Calculated properties

r²SCAN+rVV10 predicts that AcHICl (space group R3m) has a second-order elastic constant C11 of 75.9 GPa, a second-order elastic constant C12 of 18.9 GPa, a second-order elastic constant C13 of 10.8 GPa, a second-order elastic constant C33 of 22.7 GPa, a second-order elastic constant C44 of 8.2 GPa and a second-order elastic constant C14 of 1.9 GPa.
r2SCAN gives LaScPd2Zn2 (space group P-3m1) a second-order elastic constant C11 of 140 GPa, a second-order elastic constant C12 of 103 GPa, a second-order elastic constant C13 of 59.9 GPa, a second-order elastic constant C33 of 94.8 GPa, a second-order elastic constant C44 of 15.2 GPa and a second-order elastic constant C14 of 1.1 GPa.
r²SCAN+rVV10 predicts that GeVTe3 (space group P-1) has a second-order elastic constant C24 of 0.5 GPa, a second-order elastic constant C25 of -4.9 GPa, a second-order elastic constant C26 of 1.0 GPa, a second-order elastic constant C34 of 0.4 GPa, a second-order elastic constant C35 of -0.1 GPa and a second-order elastic constant C36 of 3.2 GPa.
r²SCAN+rVV10 predicts that Sr₂CaIn₂Sb₄ (space group #12) has a second-order elastic constant C44 of 12.7 GPa, a second-order elastic constant C55 of 17.0 GPa, a second-order elastic constant C66 of 19.2 GPa, a second-order elastic constant C15 of -2.4 GPa, a second-order elastic constant C25 of -1.6 GPa and a second-order elastic constant C35 of 1.1 GPa.
r²SCAN+rVV10 gives C₃H₅AgOS₂ (space group #14) a second-order elastic constant C44 of 7.3 GPa, a second-order elastic constant C55 of 7.4 GPa, a second-order elastic constant C66 of 8.5 GPa, a second-order elastic constant C15 of -0.1 GPa, a second-order elastic constant C25 of 1.8 GPa and a second-order elastic constant C35 of -1.4 GPa.
r²SCAN+rVV10 predicts that Na(H₃PO₄)(HSO₄) (space group #4) has a second-order elastic constant C44 of 19.2 GPa, a second-order elastic constant C55 of 16.4 GPa, a second-order elastic constant C66 of 27.4 GPa, a second-order elastic constant C15 of 0.6 GPa, a second-order elastic constant C25 of -9.4 GPa and a second-order elastic constant C35 of 0.4 GPa.
r2SCAN predicts that Y3Co2Ga4 (space group C2/m) has a second-order elastic constant C11 of 129 GPa, a second-order elastic constant C12 of 63.8 GPa, a second-order elastic constant C13 of 40.4 GPa, a second-order elastic constant C22 of 168 GPa, a second-order elastic constant C23 of 38.3 GPa and a second-order elastic constant C33 of 168 GPa.
r2SCAN predicts that Ba₃InGaGe₂ (space group #44) has a second-order elastic constant C44 of 19.9 GPa, a second-order elastic constant C55 of 14.4 GPa and a second-order elastic constant C66 of 30.9 GPa.
r2SCAN predicts that La₃Zn₄Al₄ (space group #71) has a second-order elastic constant C44 of 53.9 GPa, a second-order elastic constant C55 of 55.6 GPa and a second-order elastic constant C66 of 43.5 GPa.
r2SCAN predicts that PdPt₆Zn₂ (space group #12) has a second-order elastic constant C11 of 303 GPa, a second-order elastic constant C12 of 194 GPa, a second-order elastic constant C13 of 175 GPa, a second-order elastic constant C22 of 292 GPa, a second-order elastic constant C23 of 177 GPa and a second-order elastic constant C33 of 340 GPa.
r2SCAN predicts that NaBa3PdO6 (space group R-3c) has a second-order elastic constant C11 of 157 GPa, a second-order elastic constant C12 of 73.5 GPa, a second-order elastic constant C13 of 54.5 GPa, a second-order elastic constant C33 of 142 GPa, a second-order elastic constant C44 of 42.1 GPa and a second-order elastic constant C14 of -1.4 GPa.
r2SCAN gives Co₂Al₃ (space group #139) a second-order elastic constant C11 of 252 GPa, a second-order elastic constant C12 of 124 GPa, a second-order elastic constant C13 of 110 GPa, a second-order elastic constant C33 of 258 GPa, a second-order elastic constant C44 of 132 GPa and a second-order elastic constant C66 of 126 GPa.
r²SCAN+rVV10 gives C2H3K2O5P (space group P21/c) a second-order elastic constant C11 of 65.3 GPa, a second-order elastic constant C12 of 16.2 GPa, a second-order elastic constant C13 of 16.4 GPa, a second-order elastic constant C22 of 44.9 GPa, a second-order elastic constant C23 of 15.8 GPa and a second-order elastic constant C33 of 40.7 GPa.
r²SCAN+U predicts that monoclinic FeNbO₄ (space group #13) has a second-order elastic constant C44 of 76.2 GPa, a second-order elastic constant C55 of 108 GPa, a second-order elastic constant C66 of 65.8 GPa, a second-order elastic constant C15 of -7.8 GPa, a second-order elastic constant C25 of -15.0 GPa and a second-order elastic constant C35 of -24.7 GPa.
r2SCAN gives TiV₂Al₃ (space group #65) a second-order elastic constant C44 of 133 GPa, a second-order elastic constant C55 of 123 GPa and a second-order elastic constant C66 of 104 GPa.
r2SCAN predicts that AgCrHfS₄ (space group #8) has a second-order elastic constant C11 of 52.4 GPa, a second-order elastic constant C12 of 25.9 GPa, a second-order elastic constant C13 of 51.4 GPa, a second-order elastic constant C22 of 141 GPa, a second-order elastic constant C23 of 40.4 GPa and a second-order elastic constant C33 of 104 GPa.
r2SCAN predicts that K(H3PO4)(H2PO4) (space group P21/c) has a second-order elastic constant C46 of 0.9 GPa.
r2SCAN predicts that Mg2Ag3Sn2 (space group Immm) has a second-order elastic constant C11 of 94.4 GPa, a second-order elastic constant C12 of 36.0 GPa, a second-order elastic constant C13 of 56.0 GPa, a second-order elastic constant C22 of 103 GPa, a second-order elastic constant C23 of 61.3 GPa and a second-order elastic constant C33 of 78.0 GPa.
r2SCAN gives Hf2Nb2Al3 (space group P6/mmm) a second-order elastic constant C11 of 278 GPa, a second-order elastic constant C12 of 56.8 GPa, a second-order elastic constant C13 of 88.1 GPa, a second-order elastic constant C33 of 266 GPa and a second-order elastic constant C44 of 96.0 GPa.
r²SCAN+rVV10 gives Ba2HgS3 (space group Pnma) a second-order elastic constant C44 of 23.5 GPa, a second-order elastic constant C55 of 27.2 GPa and a second-order elastic constant C66 of 31.1 GPa.
r2SCAN gives SrYb₂O₄ (space group #62) a second-order elastic constant C11 of 191 GPa, a second-order elastic constant C12 of 73.8 GPa, a second-order elastic constant C13 of 75.2 GPa, a second-order elastic constant C22 of 293 GPa, a second-order elastic constant C23 of 86.6 GPa and a second-order elastic constant C33 of 241 GPa.
r2SCAN gives Pt₉Ga₃B₄ (space group #190) a second-order elastic constant C11 of 309 GPa, a second-order elastic constant C12 of 166 GPa, a second-order elastic constant C13 of 171 GPa, a second-order elastic constant C33 of 247 GPa and a second-order elastic constant C44 of 57.0 GPa.
r2SCAN predicts that Pd4AgSn (space group C2/m) has a second-order elastic constant C11 of 209 GPa, a second-order elastic constant C12 of 152 GPa, a second-order elastic constant C13 of 112 GPa, a second-order elastic constant C22 of 187 GPa, a second-order elastic constant C23 of 142 GPa and a second-order elastic constant C33 of 194 GPa.
r2SCAN predicts that YSc₂CuAl₃Ge₂ (space group #38) has a second-order elastic constant C11 of 181 GPa, a second-order elastic constant C12 of 54.5 GPa, a second-order elastic constant C13 of 67.2 GPa, a second-order elastic constant C22 of 174 GPa, a second-order elastic constant C23 of 58.0 GPa and a second-order elastic constant C33 of 155 GPa.